Simulation summary

compound & space group & system & theory & remark & result \\
\hline
Ta3Pd2 & I4/mmm & +2% biaxial strain in the (001) plane & r2SCAN+SOC & - & electronic density of states near the Fermi level (within about 0.2 eV) 0.712 states/eV per atom; avg. in-plane stress (+ = tension) 5.433 GPa \\
PbTe$_3$ & P4/mmm & - & HSE06 & doubtful & electronic density of states near the Fermi level (within about 0.2 eV) 0.320 states/eV per atom; average Fermi velocity 12.59 10⁵ m/s \\
YScAg$_4$ & C2/m & ε$_{biax}$ = +0.5% in the (010) plane & HSE06 & - & electronic density of states near the Fermi level (within about 0.2 eV) 0.338 states/eV per atom; total energy per atom referenced to zero strain 0.289 meV atom⁻¹; avg. in-plane stress (+ = tension) 0.506 GPa \\
InSCl & R3m & - & vdW-DF3-opt1 & - & cell volume per atom 27.0 A^3/atom \\
Sc2PdZn & P4/mmm & - & LDA (VWN) & - & electronic density of states near the Fermi level (within about 0.4 eV) 0.751 states/eV per atom \\
Fe$_2$Co$_3$Pd & P4mm & in the unit cell of Fe$_2$Co$_3$Ni & BLYP & - & electronic density of states near the Fermi level (within about 0.2 eV) 1.040 states/eV per atom; DOS spin polarization near E$_F$ -54.88 %; maximum spin magnetic moment on a single atom 2.460 μB \\
V$_2$CP$_2$ & C2/m & - & HSE06+D3(BJ) & - & electronic density of states near the Fermi level (within about 0.2 eV) 0.252 states/eV per atom \\
hexagonal diamond silicon & P6$_3$/mmc & ε$_{biax}$ = -0.75% in the (0001) plane & SCC-DFTB (tight binding) & - & total energy per atom referenced to zero strain 1.626 meV atom⁻¹; avg. in-plane stress (+ = tension) -1.724 GPa \\